DFT results

When SrZnTe₂ (I4̄2d) is calculated with HSE06+D3, the theoretical VBM–CBM gap is 1.75 eV. We ran r²SCAN on the (110) surface of VMn2Fe (Fm-3m) and found that its specific surface energy is 2.04 J m⁻².